Computed values

| Formula | Space group | System | Theory | Remark | Result |
|---|---|---|---|---|---|
| Mg2NiRh5B2 | P4/mbm, no. 127 | dilute O atom occupying a B lattice site (O(B)) | r2SCAN | with a chemical potential of -1.38 eV for the replaced atom | solution enthalpy referenced to the pure solute element -0.11 eV |
| C40 TaSi2 | P6_222, no. 180 | dilute solid solution of arsenic | r2SCAN | it replaces Si; with a chemical potential of -0.22 eV for the replaced atom | solution enthalpy referenced to the pure solute element 0.39 eV |
| A15 Mo3Ge | Pm-3n | dilute Mg solute | r2SCAN | it replaces Ge; with a chemical potential of -0.62 eV for the replaced atom | solution enthalpy referenced to the pure solute element 0.64 eV |
| V5Si3 | P63/mcm | dilute As solute | r2SCAN | it replaces Si; with a chemical potential of -0.92 eV for the replaced atom | solution enthalpy referenced to the pure solute element -0.76 eV |
| Ta2N | P-31m, no. 162 | dilute B atom occupying a N lattice site (B(N)) | r2SCAN | with a chemical potential of -3.08 eV for the replaced atom | solution enthalpy referenced to the pure solute element -1.74 eV |
| Cu3Ti-type Cu3Sn | - | dilute solid solution of aluminum | r2SCAN | it replaces Sn; with a chemical potential of 0.0 eV for the replaced atom | solution enthalpy referenced to the pure solute element -0.72 eV |
| Er | P6_3/mmc, no. 194 | dilute solid solution of aluminum | r2SCAN | it replaces Er | solution enthalpy referenced to the pure solute element -0.19 eV; ΔH_soln (at solute saturation) 0.82 eV; volume change -20.9 Å³ per solute atom |
| Ce2PtIn8 | P4/mmm, no. 123 | dilute solid solution of silicon | r2SCAN | it replaces In; with a chemical potential of -0.26 eV for the replaced atom | solution enthalpy referenced to the pure solute element 0.50 eV |